First-principles data

When CH3CC* + O* -> CH2CC* + OH* on Cu (111) is calculated with RPBE//rev-vdW-DF2 (remark: not checked against measurements), the reaction energy relative to isolated adsorbed species, without coadsorbate interactions is 0.39 eV.
We ran transition-state theory on optB88-vdW//r²SCAN+rVV10 on tetrakis(dimethylamido)hafnium adsorbed on a full inhibitor layer of bis(dimethylamino)dimethylsilane (bound by SiMe2(NMe2)2 → SiC4H12N* + C2H6N*; 1.3 per nm²) on bare C54-TiSi2(001) (1.57 nm² cell, gas at 10 Pa) (remark: not checked against measurements; the slab has a lower form; with estimated vibrations) and found that its log10 of the equilibrium site occupancy (fraction of sites) by the intact molecule at 250 °C, neglecting reactions is -7.6.
When the point defect La_Al in α-Al2O3 (space group R-3c) (charge +1, spin 1/2, about C1 symmetry, nucleus: La with 10 O at 2.14 to 3.05 Å, part of the defect, 4.12 Å from the atom with the most spin) is calculated with DD-PBE0 on HSE06 geometries (remark: the isotropic part lacks core polarization), the ¹³⁹La isotropic hyperfine coupling constant is 56.8 MHz and the ¹³⁹La dipolar hyperfine term A_dip (A∥ = A_iso + 2A_dip) is 46.3 MHz.
We ran DFT-r2SCAN on the (3 3 10)[1-10] symmetric tilt grain boundary in C11b WSi2 and found that its shortest Si-Si contact is 2.29 Å, its minimum Si-W distance is 2.43 Å and its shortest W-W contact is 2.94 Å.
When monoclinic (P21/c) Hf0.75Zr0.25O2 with Al on 12.5% of the cation sites and compensating vacancies on 3.12% of the O sites (stress-free, one quasi-random Hf21Zr7Al4O62 cell) is calculated with r²SCAN+rVV10, the mean Born dynamical charge of Al is 3.29 e, the mean Born dynamical charge of Hf is 5.05 e, the mean Born dynamical charge of Zr is 5.09 e and the mean Born dynamical charge of O is -2.50 e.
When B substituted at the Ti position in non-crystalline TiN (mean over sites) is calculated with PBEsol on r²SCAN geometries (remark: not checked against measurements; a learned potential made the glass; some hops differ from the host atom's; sites were chosen for an easy hop of the host's atom), the binding energy to a neighboring Ti vacancy (positive = attractive) is 0.49 eV and the difference in vacancy-mediated diffusion activation energy from Ti self-diffusion, taken as barrier difference less vacancy binding energy is -0.54 eV.
When a Pca2_1 Hf0.5Zr0.5O2 (001) slab in vacuum (6 cation layers) (polar axis c, Hf and Zr in alternate planes, with 1 × (O replaced by N on the positive face and O replaced by F on the negative face) per 26 Å² cell) is calculated with r²SCAN+rVV10 (remark: not checked against measurements), the average M–F_2c bond length on the negative polar face is 2.14 Å, the mean Bader charge on F atoms coordinated to 2 cations on the negatively poled surface is -0.77 e, the average M–O_2c bond length on the negative polar face is 1.99 Å, the mean Bader charge on O atoms coordinated to 2 cations on the negatively poled surface is -1.20 e, the average M–O_3c bond length on the negative polar face is 2.17 Å and the mean Bader charge on O atoms coordinated to 3 cations on the negatively poled surface is -1.35 e.
We ran DFT-r2SCAN on a Hf atom (bonded to 6 O at 2.05 to 2.76 Å and 1 Al at 2.97 Å; 2.4 Å into the amorphous HfO2 from the electrode's outer plane) in a stack of amorphous HfO2 sandwiched between Ti3AlC(001) electrodes (remark: one small model of the interface; the stack's own moments are left out) and found that its hafnium net charge from Bader partitioning of the ground-state density is 2.22 e and its electron gain on the core-hole atom in bands within about 1 eV of the Fermi level is 0.80.